formula  symmetry  case  method  result
orthorhombic Ti2O3 (titanium(III) oxide)  Pbcn  -  r2SCAN meta-GGA  density of states within about 0.4 eV of the Fermi level 0.525 states/eV per atom
tetragonal Sc2Pt4AlSi3  P-4m2  germanium atom occupying a silicon lattice site (8-fold site), substituted fraction x = 1/12  HSE06 hybrid DFT  density of states within about 0.4 eV of the Fermi level 0.383 states/eV per atom
trigonal Nb2C (diniobium carbide)  P-3m1  germanium atom occupying a carbon lattice site, substituted fraction x = 1/9  HSE06 hybrid DFT  density of states within about 0.4 eV of the Fermi level 0.351 states/eV per atom
tetragonal BaYIn2  P4/mmm  calcium atom occupying a barium lattice site, substituted fraction x = 1/8  DFT (PBEsol)  density of states within about 0.4 eV of the Fermi level 0.665 states/eV per atom
cubic ordered W0.875Mo0.125  Im-3m  neutral antisite tungsten on the molybdenum sublattice, 32-atom simulation cell  BEEF-vdW  density of states within about 0.4 eV of the Fermi level 0.483 states/eV per atom
orthorhombic Co2Pt2NiAl5  Amm2  -  DFT (PBEsol)  density of states within about 0.4 eV of the Fermi level 0.515 states/eV per atom; spin polarisation near the Fermi level 1.87 %; largest spin moment on one atom 0.363 μB
triclinic Ag7Al3  P1  neutral aluminum vacancy defect (site 3 of 3), 30-atom simulation cell  DFT (PBEsol)  density of states within about 0.4 eV of the Fermi level 0.286 states/eV per atom
CrB2  P63/mmc  neutral B interstitial, 48-atom cell  MS1  density of states within about 0.4 eV of the Fermi level 0.285 states/eV per atom
rhombohedral Ti2InN  R3m  neutral interstitial hydrogen, 28-atom simulation cell  r2SCAN meta-GGA  density of states within about 0.4 eV of the Fermi level 0.478 states/eV per atom
V15Ru  Pm-3m  neutral V vacancy (site 2 of 4), 32-atom cell  r2SCAN meta-GGA  density of states within about 0.4 eV of the Fermi level 1.341 states/eV per atom
tetragonal ordered Hf0.5Ti0.5Al  P4/mmm  sodium atom occupying a hafnium lattice site, substituted fraction x = 1/8  DFT-LDA  density of states within about 0.4 eV of the Fermi level 0.824 states/eV per atom
hexagonal Ca2PdCuP2  P-6m2  magnesium atom occupying a calcium lattice site, substituted fraction x = 1/18  DFT-LDA  density of states within about 0.4 eV of the Fermi level 0.226 states/eV per atom